DFT results

| crystal | case | method | remark | initial-state Ga 1s binding energy relative to the average for gallium in the defect-free film [eV] | Ga 1s BE shift (initial state only, same atom, defective minus pristine) [eV] |
|---|---|---|---|---|---|
| amorphous In-Ga mixed oxide with a molar In-to-Ga ratio of 1:2 | Ga atom (bonded to 5 O; 3.42 Å from the defect) at an O vacancy holding two H (charge 0; as two H on metals; the missing O was bonded to 3 Ga; nearest metals Ga at 1.9 Å, Ga at 2.3 Å, Ga at 2.7 Å, Ga at 3.0 Å and Ga at 3.3 Å) | r2SCAN | not checked against measurements; a learned potential made the glass; includes a lasting rearrangement of the glass; with the core hole its sign may differ | -0.02 | -0.12 |